Simulation summary

1. Rb2SnZn2Te4 in C2/m, (010) slab, 8.9 Å slab: r²SCAN electron affinity (EA) 2.79 eV
2. Sr3AsBi in Pmmn, (100) slab, 9.6 Å slab: sX-LDA electron affinity (EA) 3.68 eV
3. Cu2CrSe4, aluminum atom occupying a copper lattice site in a sheet, sublattice concentration 1/8: r²SCAN electron affinity (EA) 5.20 eV
4. pyrite lithium superoxide, (001) slab, 9.6 Å slab: HSE06 electron affinity (EA) 4.31 eV
5. Ag2AlBSe4 in I-4, (100) surface, 8.6 Å film: HSE03 electron affinity (EA) 4.32 eV
6. ZrReS4 in C2/m, ultrathin sheet, 2 monolayers: r2SCAN+rVV10 electron affinity (EA) 5.91 eV
7. AlZrTaO6 in P42nm, (100) surface, 9.3 Å film: MS0 electron affinity (EA) 4.33 eV
8. palladium tetrafluoride (PdF4), slab cut parallel to the (100) plane, t ≈ 12 Å, outermost F atoms replaced with Br: r²SCAN electron affinity (EA) 7.69 eV